First-principles data

Within ωB97M-V//ωB97X-D3(BJ), gaseous TeOF2 (name: difluorooxotellurium) is found to have an adiabatic electron affinity (AEA) of 2.10 eV.
The reaction Y-O + H2O → Y-OH + H-O of one molecule with one Y-O bond in Y₂Si₂O₇ glass (one representative bond of length 2.31 Å between the attacked Y (bound to 7 O) and the departing O (bound to 1 Si and 2 Y, at 87° and 127° to the bond)) was studied in PBE0-D3(BJ) on r²SCAN+rVV10 geometries (remark: barely checked against measurements; a learned potential made the glass; other bonds change too; probably about 0.2 eV too low, to judge by coupled cluster on molecules; the search is unsure in glasses with a metal; the highest of 2 saddles; the H passes by way of another atom; includes the molecule's move from another atom, where it may react more easily; the attacked bond doesn't fully break), where its reaction barrier measured from the molecule's most stable state beside the bond equals 0.81 eV.
the aqueous cleavage of the Si-O bond of Si(OH)F2-OSiH3 (a cluster model of SiO2) by OH⁻ with N(CH3)4⁺ (3 further explicit waters, etchant at 1 mol/L, its parts already together, an alternative to the lowest path found, associative path) was studied in PBE0-D3(BJ)/SMD//B3LYP-D4 (remark: this method missed its lab check), where its ΔG‡ at 25 °C (maximum rise in G from the reactants or any prior minimum) equals 58.3 kJ/mol.
Si_C at a triple Shockley stacking fault (3SSF) of type (5,3) on (0001) in carborundum (P6₃mc) (polytype 4H, Zhdanov sequence running towards the Si face, q = 0, referenced to its cubic (k) site in the bulk) was studied in r²SCAN (VASP) (remark: not checked against measurements), where its site energy ΔE in a cubic stacking environment, 0.9 Å from the centre of the planar defect towards the cation-terminated face equals 0.006 eV, its site energy E_site in cubic (ABC) stacking at a distance of 1.6 Å from the central plane of the fault in the anion-face direction equals 0.034 eV, its site energy at 3.5 Å from the fault center toward the cation face (hexagonal stacking) equals 0.034 eV, its site energy E_site in cubic (ABC) stacking at a distance of 4.1 Å from the central plane of the fault in the anion-face direction equals 0.031 eV and its segregation energy E_seg (negative if favourable) in locally hexagonal stacking, 14.2 Å from the fault centre on the anion-face side equals 0.043 eV.
Within HSE06, an O vacancy in amorphous InGaZnO4 of low density (5.24 g/cm³) (168-atom sample no. 2, Fermi level at the conduction band minimum, against ½O2) (remark: a learned potential made the glass; not checked against measurements) is found to have a ΔE_f(min) + ΔE_m(long-range) for charge state +2 of 3.78 eV.
the gas-phase reaction HfCpCl3 + B(OH)(OSiH3)2 → Hf(OB(OSiH3)2)Cl3 + CpH (second reactant: a molecular model of boron's hydroxyl; surface modeled: silica) was studied in PW6B95-D3(BJ)//ωB97X-D3(BJ) (remark: not checked against measurements), where its 298 K reaction enthalpy equals 32.0 kJ/mol.
the complexation reaction [SnCl₂(H₂O)₂] + Cl⁻ → [SnCl₃]⁻ + 2 H₂O in water was studied in ωB97M-V/C-PCM//B3LYP-D4 with no outer waters (remark: the same calculation in ωB97M-V/SMD missed its lab check), where its log10 of the association constant at 25 °C equals 6.6.
Within rev-vdW-DF2, COOH* on Ru(0001) with C5H5 preadsorbed at 1.3 nm⁻² (slab cell with a surface area of 1.59 nm²) is found to have a q_ads (Bader) of -0.48 e, an adsorption-induced work function change of 0.14 eV and a highest unscaled harmonic adsorbate frequency ω_max of 3512 cm^-1.
Within LAK on r²SCAN geometries, an O atom (bonded to 3 In and 1 Zn; 3.76 Å from the defect) at an O vacancy holding one H (charge +1; as H on metal; the missing O was bonded to 2 In and 1 Ga; nearest metals Ga at 1.8 Å, In at 2.2 Å, In at 2.4 Å, Ga at 3.4 Å and Zn at 3.5 Å) in amorphous mixed oxide of indium, gallium and zinc in the atomic proportions 3:1:2 (remark: such values missed their lab check; a learned potential made the glass; the sign means little, as η is near 1) is found to have a ¹⁷O quadrupole coupling constant (C_Q) of -1.62 MHz.
Within DD-r²SCAN, the hydrogen-nitrogen pair (Hᵢ–Nᵢ) in monoclinic hafnium dioxide (P2₁/c) (net magnetization 1 μB (q = +1), 0 μB (q = 0), metastable geometry for q = +1) (remark: one charge is never the lowest (negative U); such values missed their lab check) is found to have a vertical transition energy for radiative electron capture, initial charge state +1 of 2.85 eV and a vertical defect-to-conduction-band transition energy, initial charge 0 of 6.22 eV.
Within r²SCAN-D4//ωB97X-D3(BJ), the gas-phase ion-pair formation e⁻ + MoCl4(NCMe)2 → MoCl3(NCMe)2⁺ + Cl⁻ + e⁻ (NCMe: acetonitrile) (remark: not checked against measurements) is found to have a thermodynamic threshold (T = 0 K) of 5.37 eV.
Within RPBE//rev-vdW-DF2, decomposition of adsorbed CH₃NH₂ to adsorbed CH₃ and adsorbed NH₂ on the Rh(111) surface (remark: not checked against measurements) is found to have an energy change of the surface reaction, each species adsorbed on its own of 0.47 eV.
a free-standing (011) film of 8 cation layers cut from polar orthorhombic (Pca21) ZrO2 (polar axis c, at +1.5% biaxial strain, bare, faces named by its polarization as cut) was studied in r²SCAN+rVV10 (remark: not checked against measurements; the film left that phase as it relaxed, and what it became depends on the search), where its surface excess energy per unit area, averaged over both sides and referenced to the equally strained crystal equals 1.578 J/m2, its E_rel (ref. bulk m-phase, P21/c, at zero strain) equals 530.8 meV per cation and its vacuum level step across the film (positive-polarization side minus negative-polarization side) equals 0.01 eV.
A C atom (in CH3; bonded to 3 H, and to Si of the surface; one of 3 alike) of reacted InMe3 (split into In (on N) and 3 × CH3 (on Si)) on bare β-Si₃N₄ (0001) surface (adsorbate coverage of 0.67 per nm²) was studied in HSE06 ΔSCF on r²SCAN+rVV10 geometries (remark: not checked against measurements; the surface is metastable, as it has a lower form; other products may be lower), where its ΔBE(C 1s) vs. C bonded to 3 H and In in InMe3(g) equals 0.13 eV.
The reaction Ge2H6(g) → GeH3* + GeH3* (dissociative adsorption; GeH3 goes to the Si atom and GeH3 to the Ge atom) at the two atoms of one dimer (bare Si and bare Ge) on 2×1-reconstructed Si(001), otherwise H-terminated (in-plane supercell area 2.36 nm²) was studied in transition-state theory on HSE06-D3(BJ)//r²SCAN+rVV10 (remark: r2SCAN+rVV10 missed its lab check on barriers; a lower path may exist), where its log10(rate/s⁻¹) per free site from the gas at 1 Torr, 400 °C equals 1.1, its log10(rate/s⁻¹) per free site from the gas at 1 Torr, 600 °C equals 1.3, its log10(rate/s⁻¹) per free site from the gas at 1 Torr, 800 °C equals 1.5, its log10(rate/s⁻¹) per free site from the gas at 1 Torr, 1000 °C equals 1.6, its log10 of the rate constant in s⁻¹ from the adsorbed state at 400 °C equals 7.3 and its log10 of the rate constant in s⁻¹ from the adsorbed state at 600 °C equals 8.5.
Within detailed balance with unit sticking on RPBE//rev-vdW-DF2, Al(CH3CH(CH3)O)(N(CH3)2)2 adsorbed on Al-terminated γ-TiAl(110) (remark: the same calculation in rev-vdW-DF2 missed its lab check on binding energies) is found to have a log10(k_des/s⁻¹) at 200 °C of 8.9, a log10(k_des/s⁻¹) at 300 °C of 11.1 and a log10(k_des/s⁻¹) at 400 °C of 12.7.
Within r²SCAN, a-In-Ga-Zn-O (In:Ga:Zn = 2:3:1) containing an H_i defect (in charge state -1, bonded as H–O(Zn)(In)2 with O–Zn 2.18 Å and O–In 2.20, 2.28 Å, next O 1.66 Å from H) (remark: a learned potential made the glass; this method's wavenumbers just missed their lab check) is found to have a harmonic O-H stretching frequency of 3026 cm^-1, an interatomic distance of the O–H bond of 1.001 Å and a Bader charge of H of 0.60 e.
Within dielectric-dependent range-separated hybrid r²SCAN, substitutional defect C_Te in an unsupported 2H-WTe₂ sheet one monolayer thick is found to have a stable charge state at midgap Fermi level of 0.00 e, a q_max (stable charge states) of 0.00 e and a most negative thermodynamically stable charge of -1 e.
Within HSE06, V_O defect in amorphous Ga-Zn oxide, Ga/Zn = 2/1 (E_F at CBM, ½O₂ as reference state, 168-atom structure no. 5) (remark: a learned potential made the glass; not checked against measurements) is found to have a min. E_f over sites (charge state +2) of 3.43 eV.
Within r²SCAN+rVV10, the reaction Mg(N2H4)* + 2 Cl* → Mg vacancy + MgCl2(N2H4)(g) at a top Mg atom (originally bonded to 5 Cl) on MgCl2(10-14) (1.56 nm² cell) (remark: not checked against measurements) is found to have an energy to desorb the etch product of 3.19 eV.
RhCl(PF₃) + H₂O → RhH(OH)Cl(PF₃) (gas phase, oxidative addition) was studied in PW6B95-D3(BJ)//ωB97X-D3(BJ) (remark: the same calculation in ωB97M-V missed its lab check on activation energies), where its activation enthalpy at 298 K relative to the separated reactants on the triplet surface equals 135.6 kJ/mol.
Sn-doped GaAs (F-43m, 8.1×10²⁰ cm⁻³, 3.7% of Ga sites substituted) (neutral dopants arranged periodically, fixed undoped r2SCAN cell, without spin-orbit interaction) was studied in LAK on r²SCAN geometries (remark: the same calculation in HSE06 missed its lab check), where its calculated E_g(charged) − E_g(neutral) for the undoped host with as many extra electrons in jellium equals -0.008 eV.
An In atom (bonded to 5 O; to 6 O without the defect; 2.36 Å from the defect) at an O vacancy holding one H (charge -1; as H on metal; the missing O was bonded to 3 In; nearest metals In at 1.5 Å, In at 2.1 Å, In at 2.4 Å, Zn at 2.4 Å and In at 3.6 Å) in In-Zn-O in the amorphous phase (In:Zn at. ratio 2:1) was studied in LAK on r²SCAN geometries (remark: such values missed their lab check, which had only other elements; a learned potential made the glass; it may ionize in a larger cell; metals trap two of the electrons, and in HSE06 such forms are almost never as stable as charge +1; includes a lasting rearrangement of the glass), where its nuclear quadrupole interaction constant C_Q(¹¹⁵In) equals -371 MHz.
polar orthorhombic (Pca21) Hf0.5Zr0.5O2 with In on 12.5% of the cation sites and compensating vacancies on 3.12% of the O sites (stress-free, one quasi-random Hf14Zr14In4O62 cell) was studied in PBEsol (remark: not checked against measurements), where its average ion-clamped dielectric constant ε_∞ equals 5.23.